{"compound": "rhodium (100) surface with adsorbed CH3", "system": "A = 1.16 nm²", "method": "RPBE//rev-vdW-DF2", "remark": "the surface itself rearranges; at best metastable in rev-vdW-DF2; a forced packing, past saturation", "average adsorption energy per adsorbate at a coverage of 13.8 nm⁻² (negative if bound) [eV]": -0.35}